Simulation summary

According to EAM (force field), Pt5PdCu4 (P4/mmm) has an isotropic shear modulus μ (Hill approximation) of 55.50 GPa, a Young's modulus (Voigt–Reuss–Hill average) of 152.8 GPa, an elastic stiffness constant C11 of 305.6 GPa, an elastic stiffness constant C12 of 148.8 GPa, an elastic stiffness constant C13 of 186.8 GPa and an elastic stiffness constant C33 of 221.4 GPa.